DFT results

Task: estimate the DFT-HSE06 result for Ra2CuScO4 [P4/mmm, No. 123].
Answer: computed band gap 3.65 eV

Q: What does HSEsol give for Pb7Ga16CrTe16Se16 [C2, No. 5]?
A: The density is 6.13 g/cm³ and the energy above competing phases is 40 meV/atom.